First-principles data

At the DFT-PBE level, Hf2NbC2N (#156) (on the lattice of Hf2ZrC2N) shows a density of states within about 0.2 eV of the Fermi level of 0.273 states/eV per atom. At the PET-OMat-S (machine-learned potential) level, Hf2TiCN2 (#164) shows a shear modulus (Hill average) of 163.6 GPa, a Young's modulus (Hill average) of 401.7 GPa, an elastic constant C11 of 458.5 GPa, an elastic constant C12 of 137.2 GPa, an elastic constant C13 of 142.3 GPa and an elastic constant C33 of 449.3 GPa. According to DFT-r2SCAN, TiTa3Al2C2 (#156) has a volume of 14.1 Å³ per atom. According to PET-OMat-S (machine-learned potential), K2NiF4-type Ba2SnO4 (-0.8% uniaxial strain along [001]) has a mean lattice thermal conductivity at 300 K of 4.045 W/(m K), a lattice thermal conductivity across the c axis at 300 K of 4.575 W/(m K), a lattice thermal conductivity along the c axis at 300 K of 2.983 W/(m K) and a mean lattice thermal conductivity at 300 K with a single isotope of each element of 4.058 W/(m K). According to HSE06@PBE, ZnO (#216) (+1.2% uniaxial strain along [110]) has a calculated band gap of 2.42 eV. As measured, unstrained ZnO (zinc blende, F-43m) has a band gap of 3.27 eV. At the DFT (LDA) level, Au2CuIn (#156) shows a volume of 16.6 Å³ per atom. According to DFT-PBEsol, ordered Sc0.5In0.5N (#115) (+2.4% uniaxial strain along [001]) has a volume of 14.8 Å³ per atom. According to AM05, TiSiC2 (#156) (remark: doubtful: it includes the strain energy of another functional's geometry) has a formation energy of -0.09 eV per atom. According to DFT-PBE, NbWSi4 (#123) (on the lattice of VWSi4) has a density of states within about 0.2 eV of the Fermi level of 0.225 states/eV per atom. According to DFT-PBEsol, BeH2 (#152) has a calculated smallest direct gap of 5.620 eV. At the DFT-PBEsol level, rocksalt CdTe shows a formation energy of -0.25 eV per atom. Experimentally, CdTe (F-43m) has a formation enthalpy of -92 kJ/mol, or -0.477 eV/atom (298 K). At the PET-OMat-S (machine-learned potential) level, WTaN2 (P3m1) shows a formation energy of -0.42 eV per atom. At the DFT-r2SCAN level, CsCl-type HfRu shows an electron-phonon coupling constant λ of 0.104 and an electrons' mean free path at 300 K of 51.97 nm. At the DFT-r2SCAN level, TaVC2 (#187) shows a volume of 11.9 Å³ per atom. At the DFT-PBEsol level, YLuPt2Sb2 (#115) shows a transverse speed of sound in a polycrystal of 2.223 km/s and an elastic Debye temperature of 260.6 K. According to DFT-PBEsol, GaBNP (#156) (+3% biaxial strain in the (0001) plane, other dimensions held) (remark: doubtful: the gap is so narrow that the bands may be inverted) has a hole mass (harmonic mean over directions) of 0.369 m_e.